compound; space group; system; theory; remark; result
SiSn; P63mc; -; GFN1-xTB (tight binding); -; mean atomic volume 27.5 A^3/atom
Al2Ga2Sb3Bi; Pmm2; -; PET-MAD-S 1.6 (machine-learned potential); -; formation energy from the elements -0.18 eV atom⁻¹
Na4AgCl3Br2; Immm; -; PET-MAD-S 1.6 (machine-learned potential); -; mean atomic volume 23.6 A^3/atom
corundum-type titanium sesquioxide; R-3c; (0001) face, 9.3-Å-thick slab; PBE; doubtful: it includes the strain energy of another functional's geometry; surface formation energy 1.59 J m-2
WMoS4; -; indium on the tungsten site (InW) in a sheet, sublattice concentration 1/6; HSE06; -; "calculated energy separation between the highest filled and lowest empty states 0.991 eV; largest atomic spin magnetic moment 0.558 μB"
Ga4TeSeS2; P3m1; tin on the gallium site (SnGa) (site 4 of 4), sublattice concentration 1/16; PET-OMat-S+D3(BJ) (machine-learned potential); -; energy of substitution 1.01 eV
GeSb2SeTe3; -; iodine on the tellurium site (ITe) (next to 3 Ge) in a sheet, sublattice concentration 1/12; MACE-MPA-0 (machine-learned potential); -; energy of substitution -0.56 eV
LiAg; P3m1; neutral vacant lithium site (VLi) (site 1 of 2), 36-atom supercell, Ag-rich conditions; PET-OMat-S (machine-learned potential); -; formation energy 0.52 eV
hexagonal antiperovskite LiBa3N; -; neutral vacant nitrogen site (VN), 30-atom supercell; PBEsol; -; average DOS within approximately ±0.4 eV of the Fermi level 0.958 states/eV per atom
Si7Ge; Cm; -; PBE; -; mean atomic volume 20.9 A^3/atom
V2N; I41/amd; (110) surface, 7.0 Å film; PBE; doubtful: it includes the strain energy of another functional's geometry; surface formation energy 2.77 J m-2
Ga2YInAl2N6; Cm; -; MACE-MPA-0 (machine-learned potential); -; maximum zone-centre vibrational frequency of the computational cell 647.7 1/cm